formula; symmetry; case; theory; remark; result
anatase TiO2; I4_1/amd, tetragonal; substitutional Cu on the Ti site, net magnetization 5 μB (q = +2), 4 μB (q = +1); r²SCAN; "the same atoms are lower as another defect; the host also self-traps holes; from an extrapolated curve; such barriers missed their lab check, and real ones can be far lower"; "hole capture barrier E_b (classical, CCD, initial charge state q = +1) 0.15 eV; Marcus hole-capture barrier, q = +1 0.16 eV"
monoclinic HfO2; P2_1/c, monoclinic; substitutional Si on the Hf site adjacent to substitutional Si on the Hf site, net magnetization 0 μB (q = 0), 1 μB (q = -1); r²SCAN; "one charge is never the lowest (negative U); one vibration describes it poorly; the host also self-traps holes; such barriers missed their lab check, and real ones can be far lower"; hole capture barrier E_b (classical, CCD, initial charge state q = -1) 1.63 eV